chalcopyrite CuGaS2 by GW (G0W0@r2SCAN) -> calculated least direct gap 2.16 eV, calculated band gap with spin-orbit coupling 2.15 eV, calculated least direct gap with spin-orbit coupling 2.15 eV; vs observed: band gap = 2.43 eV, band gap = 2.4 eV (chalcopyrite, 300 K)
argyrodite-type Ag7AsS6, on the r2SCAN structure by G0W0@r2SCAN -> calculated least direct gap 1.68 eV
CsUO3Cl (space group P2_1/m) by GW (G0W0@r2SCAN) -> calculated least direct gap 4.06 eV, calculated band gap with spin-orbit coupling 3.61 eV, calculated least direct gap with spin-orbit coupling 3.61 eV
Ba2CeNpO6 (space group Fm-3m) by HSE06 -> calculated least direct gap 2.38 eV
KBi2CuS4 (space group Cmc2_1) by GW (G0W0@r2SCAN) -> calculated least direct gap 1.50 eV, calculated band gap with spin-orbit coupling 0.93 eV, calculated least direct gap with spin-orbit coupling 0.93 eV
BaCuSeF (space group P4/nmm), on the r2SCAN structure by G0W0@PBE -> calculated least direct gap 2.81 eV; vs observed: band gap = 3.0 eV (P4/nmm, 298 K, bulk, undoped)
Mg2NiO4 (space group Imma) by GW (G0W0@r2SCAN) -> calculated least direct gap 2.25 eV
CaCuAs (space group P6_3/mmc) by GW (G0W0@HSE06) -> calculated least direct gap 1.44 eV, calculated band gap with spin-orbit coupling 0.82 eV, calculated least direct gap with spin-orbit coupling 1.40 eV